| Crystal | Symmetry | System | Method | Remark | Result |
|---|---|---|---|---|---|
| CdGa2Se2S2 | C2 | (110) face | r2SCAN+rVV10 | may be polar | surface energy 0.62 J/m2 |
| ScTi4N5 | Immm | (010) face | DFT-r2SCAN | - | surface energy 1.45 J/m2 |
| Ti4CO5 | C2/m | (001) face | DFT-r2SCAN | - | adsorption energy of H by r2SCAN -0.707 eV |
| TlSe-type In0.5Ga0.5Te | - | - | r2SCAN+rVV10 | - | density 6.12 g/cm³; cohesive energy 3.02 eV/atom; states at Fermi level 0.049 per eV per atom |
| Mg2SnGeP4 | I-4 | gallium at the tin position | the study of a defect (r2SCAN, against HSE06's band edges) | - | defect's formation energy in mid-gap, under the growth that favours it 0.49 eV; defect's formation energy in mid-gap on its cheapest site, under the growth that favours it 0.49 eV |
| Hf4NiGe4 | C2/m | - | DFT-r2SCAN | - | energy of the cheapest swap of two unlike atoms 1.47 eV |
| ScCoAl | Cmcm | (010) face | DFT-r2SCAN | - | work function 3.58 eV |
| Al2SiTe | I-42d | - | DFT-r2SCAN | - | density 3.30 g/cm³; energy above competing phases 37 meV/atom; cohesive energy 3.73 eV/atom |